Formula, Space group, System, Theory, Remark, Spin-up minus spin-down electron count in the atom's Voronoi cell [electrons]
diamond cubic Si, Fd-3m, "Au on Si's site, charge +1, spin 1, about Cs symmetry, nucleus: Si with 3 Si at 2.34 to 2.35 Å and 1 Au at 2.44 Å, 2.44 Å from the atom with the most spin", PBEsol on HSE06 geometries, the ground state is unsure, 0.217